First-principles data

GGA-PBEsol gives LiSbOTe [R3m, rhombohedral] a theoretical density of 5.936 g/cm3, a mean nearest-neighbor separation of 2.556 Å, a lattice parameter along the a axis of 3.767 Å, a lattice constant c of 18.60 Å and a ⟨dNN⟩ (Te site, 6-fold coordination) of 2.963 Å.